Computed values

Compound; Symmetry; Case; Functional; Result
Mg2PN3; Cmc2_1, orthorhombic; magnesium-site titanium, 1 in 12; HSE06; substitution energy 0.9 eV
BaPt2GeBi; P2_1/m, monoclinic; -; HISS; computed E_gap 0.0 eV
Ga3Pt4CaSr2; P-4m2, tetragonal; neutral vacant strontium site, 30-atom cell, from the pure elements; r2SCAN; defect formation energy 2.8 eV
SnSi4C3Ge2; Imm2; sheet, 2 layers; optB88-vdW; near-Fermi-level density of states (DOS, window half-width ≈ 0.2 eV) 0.162 states/eV per atom